Computed values

1. MgO [Fm-3m], vacancy of Mg next to a vacancy of Mg, charge -2, spin 1, about D2h symmetry, nucleus: Mg with 6 O at 2.01 to 2.16 Å, 2.04 Å from the atom with the most spin, mean of 4 alike: DD-PBE0 on HSE06 geometries ²⁵Mg quadrupolar coupling constant C_Q -2.77 MHz, spin-up minus spin-down electron count in the atom's Voronoi cell 0.002 electrons